Calculated properties

crystal, symmetry, case, method, remark, result
rhombohedral AcNaS₂, R3̄m, -, r2SCAN+rVV10, -, density 4.84 g/cm³; energy above competing phases 6 meV/atom; cohesive energy 4.89 eV/atom
monoclinic Ni₃Ca₂Sr, C2/m, -, r2SCAN+rVV10, the magnetic order is undecided, largest atomic moment 0.19 μB; magnetisation 0.03 T; size of the spin polarisation at Fermi level 20 %; lead of parallel spins over the best other order 0.0 meV per magnetic atom
Os2GaAl3, C2, (100) surface, r2SCAN+rVV10, -, surface energy 2.49 J/m2
triclinic Th₃La₅Ge₆(2̄11) surface, P1, -, DFT-r2SCAN, -, surface energy 1.06 J/m2
Heusler MnPd₂Sb(110) surface, Fm3̄m, -, DFT-r2SCAN, -, surface energy 0.89 J/m2
pyrite-type GeN2, Pa-3, -, G0W0 with spin-orbit coupling, -, calculated band gap 3.97 eV
BiOI, R-3m, -, r2SCAN+D4, -, net magnetic moment 0.00 μB/atom
rhombohedral ZnSmAsO, R3̄m, -, DFT-r2SCAN, -, bulk modulus 98 GPa
rhombohedral TiMgBi₂O₆, R3, -, DFT-r2SCAN, -, density 7.72 g/cm³; energy above competing phases 14 meV/atom; cohesive energy 5.05 eV/atom
LuTa4Re3Os2, P4/mmm, (001) surface, DFT-r2SCAN, -, work function 2.37 eV
tetragonal Pd₄Sb(231) surface, I4/m, -, DFT-r2SCAN, -, work function 4.81 eV
orthorhombic ScClF₂, Cmmm, -, HSE06+D3, -, calculated band gap 5.51 eV